First-principles data

Nd3AlS6 (space group Cmc2_1, No. 36) | HSEsol (remark: 4f moments left out) | net magnetic moment μ: 0.00 μB per atom
aluminium fluoride (AlF3) (space group Im-3, No. 204) | r²SCAN | mass per unit volume: 3.16 g/cc | formation energy ΔEcp relative to the most competing phases: -3830 meV per atom | E_coh: 5.42 eV/atom; vs experimental value: AlF3 (R-3c): cohesive energy = 510 kcal/mol (298 K); AlF3 (trigonal, R-3c): density = 3.1 g/cm³
Ni4GeSi3 (space group Pm) | PBEsol | phonon-limited resistivity along the most conductive direction at 300 K: 9.05 micro-ohm cm | maximum-to-minimum directional resistivity ratio: 1.09 | resistivity due to phonon scattering at 77 K, calculated with Ziman's formula: 1.15 micro-ohm cm | temperature coefficient of the phonon-limited resistivity at 300 K: 0.383 % per K | Drude relaxation time at 300 K: 18.9 fs | plasma frequency (PBEsol): 5.26 eV
potassium pentavanadate (K3V5O14) (space group P-1, No. 2) | r²SCAN | shear modulus of elasticity: 7 GPa | elastic modulus (E): 18 GPa
CoSeO4·H2O (space group C2/c) | r2SCAN+U | formation energy from the elements: -1.07 eV/atom
CaLaCoPtO6 (space group Pc, No. 7) | r²SCAN | atomic volume: 11.5 Å³ per atom
Na2Ca2Bi3 (space group I2_13, No. 199) | r2SCAN, for the best-conducting or the mean polarisation (remark: above a zero of ε1 at 0.11 eV that is too damped to count) | Epl of the lowest plasmon mode (best-conducting or average polarization): 10.07 eV
LuMgFeO4 (space group R3m, No. 160), gap: HSE06, wavelength: 193, thickness: 500 | r2SCAN+U with independent particles and HSE06's gap | α at λ = 193 nm: 39.08 per μm | maximum theoretical power conversion efficiency (PCE) of a solar absorber layer 500 nm thick: 4.2 % | high-frequency dielectric constant ε∞ in the independent-particle approximation: 3.89 | Abbe number: 16.1
SrPbTi2S6 (space group P2_1/m, No. 11) | HSE06 | computed Eg^dir: 1.15 eV
Nb2V3Al (space group R-3m, No. 166) | PBEsol | shear modulus of elasticity: 71 GPa | elastic modulus (E): 187 GPa
Li3Pt4Ge (space group Cmmm, No. 65), spin-orbit: if heavy | the Boltzmann equation for a metal (r2SCAN, scaled by Ziman's formula, with PBEsol's spin-orbit correction) | Ziman resistivity ρe-ph at T = 77 K (r²SCAN plus SOC correction, if any): 1.03 micro-ohm cm
ScGaS3 (space group P6_1, No. 169) | r2SCAN, quasi-harmonic to first order | r2SCAN-calculated average linear thermal expansivity at T = 300 K: 8.6 ppm/°C | mean αL (r²SCAN, 300–1000 K): 9.4 ppm/°C | Grüneisen γ (300 K, r²SCAN): 0.44 | constant-volume thermal pressure coefficient at 300 K from the r2SCAN functional: 0.68 MPa/K